Calculated properties

Within HSE03, a 2D form of InSb2Se (two monolayers in the same orientation, antimony above indium) is found to have a density of states N(E) averaged over approximately EF ± 0.2 eV of 0.366 states/eV per atom.
Within HSE06, Al4Se3STe2 (space group Cm, monoclinic) is found to have a volume per atom of 28.1 Å^3/atom.
RhMnAu2S4 (space group P2/c, monoclinic) (2:2 superlattice) was studied in r2SCAN (remark: doubtful: it includes the strain energy of another functional's geometry), where its ΔHf equals -0.43 eV/atom.
Within r2SCAN, RuPd (space group P-6m2, hexagonal) (3:3 superlattice) is found to have a density of states N(E) averaged over approximately EF ± 0.4 eV of 1.048 states/eV per atom.
AuHgCuLa (space group C2/m, monoclinic) (2:2 superlattice) was studied in PBEsol, where its ΔHf equals -0.40 eV/atom.
Pt3Ni3Mo2 (space group R-3m, rhombohedral) (1:1 superlattice) was studied in HSE06 (remark: doubtful), where its largest on-site spin moment equals 1.861 μ_B.
B4SbAsP2 (space group Pm, monoclinic) (1:1 superlattice) was studied in GFN1-xTB (tight binding), where its longitudinal sound velocity vl (polycrystalline) equals 8.023 km/s, its S-wave velocity of the polycrystalline material equals 4.986 km/s and its Debye temperature (elastic) equals 690.5 K.
Within r2SCAN+D3(BJ), HfZrSe2Te2 (space group P3m1) (1 + 1 superlattice) is found to have a ΔHf of -1.29 eV/atom.